Simulation summary

crystal & system & method & remark & adsorption energy for molecular (undissociated) adsorption, negative if favourable [eV] \\
\hline
clean TiN (100) facet & H2O adsorbed on a full inhibitor layer of ethanol (bound by EtOH → C2H5O* + ½ H2; 6.7 per nm²), lateral cell area: 1.78 nm² & r²SCAN+rVV10 & this method missed its lab check on layers' densities and losses; the reference surface relaxed to a lower form & -1.07 \\
dried a-SiO2 with strained, exposed Si sites and 1.4 free OH/nm² & AsH3 adsorbed, lateral cell area: 1.45 nm² & optB88-vdW//r²SCAN+rVV10 & not checked against measurements; one patch of a glass that a learned potential made; the slab has a lower form & -0.42 \\
hydroxylated ZrO2(-111) in the monoclinic phase, with 4.5 bridging OH/nm² & MoCl5 adsorbed on a full inhibitor layer of acetylacetone (enol) (bound by Hacac + OH* → C5H7O2* + H2O; 3.0 per nm²), lateral cell area: 1.33 nm² & optB88-vdW//r²SCAN+rVV10 & not checked against measurements; includes a rearrangement of the surface; the adsorbed precursor is ionized, so this holds only at about one per cell & -0.79 \\
OH-terminated amorphous Al2O3 (7.2 OH nm⁻²) & pyrrole adsorbed, lateral cell area: 1.11 nm² & HSE06-D3(BJ)//r²SCAN+rVV10 & not checked against measurements; includes a surface proton's move; one patch of a glass that a learned potential made; the slab has a lower form & -1.08 \\
OH-terminated wurtzite ZnO(0001) with a bridging hydroxyl density of 5.6 nm⁻² & (dimethylamino)trimethylsilane adsorbed, lateral cell area: 1.08 nm² & rev-vdW-DF2//r²SCAN+rVV10 & not checked against measurements; includes a rearrangement of the surface; the polar slab has an unscreened field & -0.62 \\
pristine Ru(0001) & H2O adsorbed on a full inhibitor layer of acetic acid (bound by AcOH → C2H3O2* + ½ H2; 7.6 per nm²), lateral cell area: 1.57 nm² & rev-vdW-DF2//r²SCAN+rVV10 & r2SCAN+rVV10 missed its lab check on layers' densities and losses; includes a rearrangement of the surface & -0.45 \\
bare Mo(110) & tricarbonyl(2,3-dimethylbutadiene)ruthenium adsorbed, 1.12 nm² cell & RPBE//r²SCAN+rVV10 & not checked against measurements & -2.37 \\
OH-terminated amorphous TiO2 (4.1 OH nm⁻²) & tetrakis(dimethylamido)hafnium adsorbed on a full inhibitor layer of pyridine (bound by pyridine + H* → C5H6N*; 1.4 per nm²), less one molecule per cell,, lateral cell area: 1.46 nm² & rev-vdW-DF2//r²SCAN+rVV10 & not checked against measurements; one patch of a glass that a learned potential made & -1.79 \\
pristine Cu(111) & tetrakis(dimethylamido)hafnium adsorbed on a full inhibitor layer of pyrrole (bound by pyrrole → C4H4N* + ½ H2; 4.0 per nm²), lateral cell area: 1.48 nm² & r²SCAN+rVV10 & not checked against measurements & -0.83 \\
OH-terminated amorphous HfO2 (6.7 OH nm⁻²) & bis(ethylcyclopentadienyl)ruthenium adsorbed on a full inhibitor layer of acetylacetone (enol) (bound by Hacac + OH* → C5H7O2* + H2O; 3.3 per nm²), less one molecule per cell,, lateral cell area: 1.19 nm² & HSE06-D3(BJ)//r²SCAN+rVV10 & not checked against measurements; crowded by its periodic images; one patch of a glass that a learned potential made & -0.88 \\
bare Co(0001) & MoO2Br2 adsorbed, 0.84 nm² cell & rev-vdW-DF2//r²SCAN+rVV10 & this method missed its lab check on desorption; the adsorbed molecule has a nearly broken bond & -2.57 \\
amorphous WO3 with 4.1 OH per nm² (a model of tungsten's native oxide) & aniline adsorbed, 1.46 nm² cell & rev-vdW-DF2//r²SCAN+rVV10 & not checked against measurements; one patch of a glass that a learned potential made & -0.98 \\
a-Si3N4 surface bearing 4.3 NH2 groups and 4.3 NH groups per nm² & bis(tert-butylimido)bis(dimethylamido)molybdenum adsorbed, lateral cell area: 2.33 nm² & r²SCAN+rVV10 & not checked against measurements; one patch of a glass that a learned potential made; the slab has a lower form & -1.11 \\
pristine W(110) & MoCl5 adsorbed on a full inhibitor layer of pyridine (bound by pyridine → C5H4N* + ½ H2; 4.7 per nm²), less one molecule per cell,, lateral cell area: 1.48 nm² & r²SCAN+rVV10 & not checked against measurements; the inhibitors move aside, over an unknown barrier & -4.80 \\
a-Si2N2O with NH2, OH and NH surface densities of 1.7, 3.4 and 3.4 nm⁻² & B2H6 adsorbed, lateral cell area: 1.18 nm² & ωB97M-V//r²SCAN+rVV10 & not checked against measurements; one patch of a glass that a learned potential made; the slab has a lower form & -0.42 \\
OH-terminated amorphous Ta2O5 (4.7 OH nm⁻²) & bis(ethylbenzene)molybdenum adsorbed, lateral cell area: 1.27 nm² & optB88-vdW//r²SCAN+rVV10 & not checked against measurements; crowded by its periodic images; one patch of a glass that a learned potential made; the slab has a lower form & -1.58 \\